Computed values

Compound	Space group	Functional	Bulk modulus B [GPa]
M′-type SmTaO₄	-	r²SCAN	163
rhombohedral Ag₃Mg₂In₃S₈	R3̄m, No. 166	r²SCAN	79
monoclinic Hg₃Be₄Te₇	C2, No. 5	r²SCAN	50
BaCaTiO4	P21/c	r²SCAN	60
orthorhombic HgGeSe₃	C222₁, No. 20	r2SCAN+rVV10	29
KTaSb2O6	Pa-3	r2SCAN+U	80
2H-BaNiO₃	-	r2SCAN+U	99
tetragonal Y₅CN₄	I4/mmm, No. 139	r²SCAN	158